{"compound": "CeRuAsO", "space_group": "P4/nmm", "system": "(100) surface, 8.1 Å film", "method": "PBEsol", "average nearest-neighbor distance [Å]": 2.303, "z_max − z_min of the slab's atomic positions [Å]": 6.272, "shortest interatomic distance [Å]": 2.195}
{"compound": "lanthanum silver oxide (La2Ag2O5)", "space_group": "C2/m", "system": "(100)-oriented surface, film thickness 12.3 Å", "method": "r2SCAN", "average nearest-neighbor distance [Å]": 2.151, "z_max − z_min of the slab's atomic positions [Å]": 10.59, "shortest interatomic distance [Å]": 2.058}
{"compound": "intermetallic Ta3Mo", "space_group": "Immm", "system": "(010)-oriented surface, film thickness 9.2 Å", "method": "r2SCAN", "average nearest-neighbor distance [Å]": 2.727, "z_max − z_min of the slab's atomic positions [Å]": 6.867, "shortest interatomic distance [Å]": 2.707}
{"compound": "hafnium telluride (HfTe4)", "space_group": "P4/mcc", "system": "(110)-oriented surface, film thickness 13.8 Å", "method": "r2SCAN", "average nearest-neighbor distance [Å]": 2.846, "z_max − z_min of the slab's atomic positions [Å]": 13.57, "shortest interatomic distance [Å]": 2.720}